At the mBEEF level, monoclinic K$_{2}$TiF$_{4}$Cl$_{2}$ (C2/m) (remark: doubtful) shows a hole mass (harmonic mean over directions) of 6.363 m_e. According to mBJ, LiLaSe2 (#164) (remark: doubtful) has a hole mass (harmonic mean over directions) of 0.786 m_e. At the r2SCAN level, Cd2AlBiO6 (R3) (remark: doubtful) shows a hole mass (harmonic mean over directions) of 2.429 m_e. At the PBEsol level, rhombohedral ScBi$_{2}$InO$_{6}$ (R3) shows a hole mass (harmonic mean over directions) of 3.226 m_e, a shear modulus (Hill average) of 41.97 GPa, a Young's modulus (Hill average) of 111.3 GPa, an elastic constant C11 of 198.5 GPa, an elastic constant C12 of 118.9 GPa and an elastic constant C13 of 59.67 GPa. According to LDA, RbNa2H3 (Immm) (remark: doubtful) has a hole mass (harmonic mean over directions) of 1.458 m_e. At the LDA level, orthorhombic Sc$_{2}$O$_{2}$S (Immm) shows a hole mass (harmonic mean over directions) of 1.549 m_e. According to r2SCAN, rhombohedral Cs$_{3}$K$_{2}$LiSb$_{2}$ (R$\bar{3}$m) has a hole mass (harmonic mean over directions) of 1.537 m_e. According to LDA, orthorhombic SnHf$_{2}$SiO$_{8}$ (Immm) has a hole mass (harmonic mean over directions) of 1.543 m_e. At the PBEsol level, RbY2TlSe4 (P-6m2) shows a hole mass (harmonic mean over directions) of 0.598 m_e, a shear modulus (Hill average) of 23.89 GPa, a Young's modulus (Hill average) of 60.15 GPa, an elastic constant C11 of 71.98 GPa and an elastic constant C12 of 25.79 GPa. At the HISS level, monoclinic Cd$_{4}$TaNbN$_{6}$ (C2) (remark: doubtful) shows a hole mass (harmonic mean over directions) of 1.259 m_e. According to rSCAN, tetragonal K$_{2}$BeGeTe$_{4}$ (I$\bar{4}$) has a hole mass (harmonic mean over directions) of 0.476 m_e. At the mBJ level, MgHg2Te3 (Imm2) shows a hole mass (harmonic mean over directions) of 0.228 m_e. According to r2SCAN, Rb2AsOF5 (I4mm) (remark: doubtful) has a hole mass (harmonic mean over directions) of 4.182 m_e. According to r2SCAN, Cs3AuCl2 (I4/mmm) has a hole mass (harmonic mean over directions) of 0.788 m_e. At the PBEsol level, tetragonal AuAlSe$_{2}$ (I$\bar{4}$2d) (remark: doubtful: the gap is so narrow that the bands may be inverted) shows a hole mass (harmonic mean over directions) of 0.103 m_e. At the PBEsol level, trigonal Mg$_{2}$CdZn$_{3}$Te$_{6}$ (P3m1) shows a hole mass (harmonic mean over directions) of 0.289 m_e, a shear modulus (Hill average) of 16.31 GPa, a Young's modulus (Hill average) of 43.43 GPa, an elastic constant C11 of 68.24 GPa and an elastic constant C12 of 30.35 GPa. According to PBEsol, tetragonal CaSiAs$_{2}$ (I$\bar{4}$2d) has a hole mass (harmonic mean over directions) of 0.246 m_e. According to PBEsol, orthorhombic Li$_{3}$HF$_{2}$ (Immm) (remark: doubtful) has a hole mass (harmonic mean over directions) of 1.362 m_e. At the r2SCAN level, rhombohedral Li$_{2}$ZrCl$_{6}$ (R$\bar{3}$) shows a hole mass (harmonic mean over directions) of 1.827 m_e. According to BEEF-vdW, NbCoSi (F-43m) has a hole mass (harmonic mean over directions) of 0.560 m_e, a shear modulus (Hill average) of 104.6 GPa, a Young's modulus (Hill average) of 265.0 GPa, an elastic constant C11 of 326.3 GPa and an elastic constant C12 of 121.3 GPa. According to MS-B86bl, orthorhombic CsRbCaBrI$_{3}$ (Imm2) (remark: doubtful) has a hole mass (harmonic mean over directions) of 2.377 m_e. At the PBEsol level, rhombohedral ZnHgSi$_{2}$O$_{6}$ (R3) shows a hole mass (harmonic mean over directions) of 1.639 m_e, a shear modulus (Hill average) of 123.4 GPa, a Young's modulus (Hill average) of 315.4 GPa, an elastic constant C11 of 465.3 GPa and an elastic constant C12 of 177.7 GPa. According to optB88-vdW, Rb4SnPbAs4 (I222) has a hole mass (harmonic mean over directions) of 1.069 m_e, a highest zone-centre vibration of the computed cell of 195.0 cm⁻¹ and an energy of mixing from Rb2SnAs2 and Rb2PbAs2 in the Ibam structure of 0.566 meV/atom. According to PBEsol, Sr2MnHgO2Se2 (Cm) has a hole mass (harmonic mean over directions) of 3.124 m_e, a shear modulus (Hill average) of 22.33 GPa, a Young's modulus (Hill average) of 59.31 GPa, a highest zone-centre vibration of the computed cell of 589.4 cm⁻¹, a largest spin moment on one atom of 3.582 μB and a Poisson's ratio (Hill average) of 0.328.